delafossite PdCoO2 (R-3m) (at 10 GPa) was studied in r2SCAN+rVV10, where its ρ × λ parallel to the c axis equals 6567 10⁻¹⁶ Ω m².
Within vdW-DF2, tetragonal Cu₂NiPt (I4/mmm) is found to have a ρ × λ parallel to the c axis of 12.39 10⁻¹⁶ Ω m² and a total energy with respect to the P4/mmm structure of 3.28 meV/atom.
Within r²SCAN, tetragonal GaTaZr (P4/nmm) is found to have a ρ × λ parallel to the c axis of 20.84 10⁻¹⁶ Ω m².
Within r²SCAN, tetragonal TiY₂LaO (P4/mmm) is found to have a ρ × λ parallel to the c axis of 11.99 10⁻¹⁶ Ω m².
Within r²SCAN, tetragonal AlAgSr₂ (P4/mmm) is found to have a ρ × λ parallel to the c axis of 17.00 10⁻¹⁶ Ω m².
tetragonal ZrZn (P4/nmm) was studied in PBEsol, where its ρ × λ parallel to the c axis equals 22.73 10⁻¹⁶ Ω m².
tetragonal IrLaP (I4₁md) was studied in r²SCAN, where its ρ × λ parallel to the c axis equals 25.00 10⁻¹⁶ Ω m².
Within PBEsol, TaGe2 (P4/nmm) is found to have a ρ × λ parallel to the c axis of 47.45 10⁻¹⁶ Ω m².
tetragonal Sn₂AgCa₃ (P4/mmm) was studied in r²SCAN, where its ρ × λ parallel to the c axis equals 43.03 10⁻¹⁶ Ω m².
Within r²SCAN, tetragonal Ga₃CoLa (I4mm) (on the lattice of LaCoSi3) is found to have a ρ × λ parallel to the c axis of 18.62 10⁻¹⁶ Ω m².
Within r²SCAN, Pt4SiP (R-3m) is found to have a ρ × λ parallel to the c axis of 8.267 10⁻¹⁶ Ω m².
Within r²SCAN, tetragonal Ga₂CuCaGe (I4mm) is found to have a ρ × λ parallel to the c axis of 57.59 10⁻¹⁶ Ω m².
Within r²SCAN, trigonal Al₃ZnY₂ (P3m1) (on the lattice of Y2ZnGa3) is found to have a ρ × λ parallel to the c axis of 13.99 10⁻¹⁶ Ω m².
Within PBEsol, TiAg (P-6m2) (3 + 3 superlattice) is found to have a ρ × λ parallel to the c axis of 38.88 10⁻¹⁶ Ω m².
rhombohedral La₂NCl (R3̄m) was studied in r²SCAN (remark: doubtful: two programs disagree under PBEsol), where its ρ × λ parallel to the c axis equals 187.1 10⁻¹⁶ Ω m².
CaY4 (I4/m) was studied in r²SCAN, where its ρ × λ parallel to the c axis equals 11.43 10⁻¹⁶ Ω m².
hexagonal Mg₅Sr (P6/mmm) (on the lattice of SrIn5) was studied in PBEsol, where its ρ × λ parallel to the c axis equals 12.63 10⁻¹⁶ Ω m².
Within PBEsol, tetragonal LiZr₅ (P4/mmm) is found to have a ρ × λ parallel to the c axis of 23.93 10⁻¹⁶ Ω m², a Poisson's ratio from the Hill-averaged bulk and shear moduli of 0.279, a polycrystalline longitudinal sound velocity of 4.086 km/s, an aggregate shear-wave velocity V_S of 2.262 km/s and a θ_D^el of 270.0 K.
tetragonal In₂TaTi₃ (P4/mmm) was studied in PBEsol (remark: doubtful), where its ρ × λ parallel to the c axis equals 113.4 10⁻¹⁶ Ω m².
Within r²SCAN, tetragonal CaMgGe₂Al (I4̄m2) is found to have a ρ × λ parallel to the c axis of 9.051 10⁻¹⁶ Ω m².
Within PBEsol, Zr2AuCu (I4/mmm) is found to have a ρ × λ parallel to the c axis of 8.507 10⁻¹⁶ Ω m², a Poisson's ratio from the Hill-averaged bulk and shear moduli of 0.393, a polycrystalline longitudinal sound velocity of 4.080 km/s, an aggregate shear-wave velocity V_S of 1.714 km/s and a θ_D^el of 221.3 K.
Ta2Ru (I4/mcm) was studied in PBEsol, where its ρ × λ parallel to the c axis equals 11.94 10⁻¹⁶ Ω m².
rhombohedral IrBa (R3̄m) was studied in PBEsol, where its ρ × λ parallel to the c axis equals 73.99 10⁻¹⁶ Ω m².
Within r²SCAN, hexagonal InCuHf (P6₃/mmc) is found to have a ρ × λ parallel to the c axis of 5.930 10⁻¹⁶ Ω m².
Within r²SCAN, tetragonal CuPtZr₄ (I422) is found to have a ρ × λ parallel to the c axis of 11.64 10⁻¹⁶ Ω m².
tetragonal In₂Pd (I4/mcm) was studied in PBEsol, where its ρ × λ parallel to the c axis equals 13.42 10⁻¹⁶ Ω m².
Within r²SCAN, tetragonal VHfGe (P4/nmm) is found to have a ρ × λ parallel to the c axis of 32.34 10⁻¹⁶ Ω m².
tetragonal Al₃AuPd₂ (P4/mmm) (on the lattice of Pd2NiAl3) was studied in r²SCAN, where its ρ × λ parallel to the c axis equals 10.13 10⁻¹⁶ Ω m².
Within r²SCAN, Zr2NbMo3 (R-3m) is found to have a ρ × λ parallel to the c axis of 14.12 10⁻¹⁶ Ω m².
trigonal InGeGaTe₃ (P3m1) was studied in PBEsol, where its ρ × λ parallel to the c axis equals 19.48 10⁻¹⁶ Ω m².
tetragonal strontium disilicide (P4/nmm) was studied in r²SCAN (remark: doubtful: two programs disagree under PBEsol), where its ρ × λ parallel to the c axis equals 35.66 10⁻¹⁶ Ω m².
Within SG4, tetragonal ordered Mg₀.₂₅Cd₀.₇₅ (I4/mmm) is found to have a ρ × λ parallel to the c axis of 7.861 10⁻¹⁶ Ω m².